DFT results

Compound  Space group  System  Method  Density of states at the Fermi level [states/eV per atom]  Spin polarisation near the Fermi level [%]  Largest spin moment on one atom [μB]
cubic BePr₃PSe₄  P4̄3m  under 1 GPa pressure  r²SCAN+D4  2.540  99.45  1.916